an O vacancy holding two H in amorphous InGaZnO4 of low density (4.75 g/cm³), mean over sites
functional: HISS + transition-state theory with r2SCAN prefactors
remark: a learned potential made the glass; not checked against measurements; a larger cell would probably lower r2SCAN's barrier at some sites
log10 of the lowest-barrier hop's rate per second (charge 0, from two H on metals to one H on metal and a hydroxyl, at 100 °C): -8.5
log10 of the lowest-barrier hop's rate per second (charge 0, from two H on metals to one H on metal and a hydroxyl, at 250 °C): -2.3
log10 of the lowest-barrier hop's rate per second (charge 0, from two H on metals to one H on metal and a hydroxyl, at 400 °C): 1.2